First-principles data

[DFT-r2SCAN] nickel manganese selenide (NiMn2Se4) [Fd-3m]: maximum local magnetic moment = 3.78 μ_B, magnetisation μ0M = 0.50 T, absolute value of the spin polarization at EF = 95 %, FM stabilisation energy against the most favourable competing order = 83 meV per magnetic atom
[DFT-r2SCAN] Li8Cr3Si6F6 [I4/mmm] (remark: the magnetic order is undecided): maximum local magnetic moment = 0.94 μ_B, magnetisation μ0M = 0.10 T, absolute value of the spin polarization at EF = 93 %, FM stabilisation energy against the most favourable competing order = 0.0 meV per magnetic atom
[DFT-r2SCAN] intermetallic Ba3Ca4Ru [C2/m]: maximum local magnetic moment = 0.17 μ_B, magnetisation μ0M = 0.00 T, absolute value of the spin polarization at EF = 0.00 %, FM stabilisation energy against the most favourable competing order = -59 meV per magnetic atom
[r²SCAN+U] Na3SrFe2(PO4)3 [R-3c]: maximum local magnetic moment = 3.46 μ_B, magnetisation μ0M = 0.00 T, FM stabilisation energy against the most favourable competing order = -4.3 meV per magnetic atom
[r²SCAN+rVV10] Sc2Cd2O [P4/nmm] (remark: the magnetic order is undecided): maximum local magnetic moment = 0.17 μ_B, magnetisation μ0M = 0.03 T, absolute value of the spin polarization at EF = 23 %, FM stabilisation energy against the most favourable competing order = 0.0 meV per magnetic atom
[r²SCAN+U] CuRhO2 [Pmna]: maximum local magnetic moment = 0.61 μ_B, magnetisation μ0M = 0.00 T, absolute value of the spin polarization at EF = 99 %, FM stabilisation energy against the most favourable competing order = -4 meV per magnetic atom
[DFT-r2SCAN] intermetallic Mn7Ni4Al5 [P4mm]: maximum local magnetic moment = 3.60 μ_B, magnetisation μ0M = 0.06 T, absolute value of the spin polarization at EF = 25 %
[DFT-r2SCAN] Mn2Al15C8 [P2/c]: maximum local magnetic moment = 3.13 μ_B, magnetisation μ0M = 0.00 T, absolute value of the spin polarization at EF = 0.00 %, FM stabilisation energy against the most favourable competing order = -62 meV per magnetic atom